Simulation summary

r²SCAN run on wurtzite GaN [P63mc], Al on Ga's site next to interstitial N, charge +2, C1 symmetry, local vibrational mode: the 4th highest of 8, in a phonon gap (remark: its lab check passed, but had no case like this) finished: isotopic shift in harmonic frequency on replacing the defect's ¹⁴N with ¹⁵N = -1.6 1/cm, isotopic frequency shift Δν in the harmonic approximation (nitrogen-15 replacing one nearby nitrogen-14) = -5.2 1/cm
PBEsol run on interstitial C at the metastable form of the coincidence interface of C54 TiSi2(001) with N-terminated TiN(111), one solute atom per 1.38 nm², matched at 7:19 surface cells, rotated by 4.2°, TiN strained by -3.1% and -3.6%, with a the shortest axis and c the longest (remark: the same calculation in r2SCAN missed its lab check; an idealized interface, with no sites tried inside the TiN; the clean interface may be only metastable; on the faces it's nearly two separate defects; the fracture surfaces are metastable; the conductor would break within itself first) finished: change in Griffith work of interfacial separation per solute atom (Rice-Wang, negative if embrittling), solute on the TiSi2 fracture surface = -1.31 eV
HSE06 on r2SCAN geometries run on amorphous In-Ga-Zn oxide (In:Ga:Zn = 2:1:3), O atom (bonded to 2 In and 2 Zn; 2.58 Å from the defect) at an O vacancy holding one H (charge -1; as H on metal; the missing O was bonded to 3 In and 1 Zn; nearest metals In at 2.0 Å, In at 2.1 Å, Zn at 2.4 Å, Zn at 3.2 Å and Zn at 3.2 Å) (remark: such values missed their lab check; a learned potential made the glass; it may ionize in a larger cell; metals trap two of the electrons, and in HSE06 such forms are almost never as stable as charge +1; includes a lasting rearrangement of the glass) finished: electric quadrupole coupling constant C_Q of the O-17 nucleus = -3.78 MHz
ωB97M-V//r2SCAN+rVV10 run on aminated monoclinic HfO2(001), with 3.8 bridging NH2 and 3.8 bridging OH per nm², etch step *Hf + *OH + HF(g) → *Hf-F + H2O(g) (HF turning OH into H2O), 1.06 nm² cell (remark: not checked against measurements; other bonds change too; the path doesn't form the gaseous product; the surface is metastable, as it has a lower form) finished: reverse barrier from the adsorbed products = 0.42 eV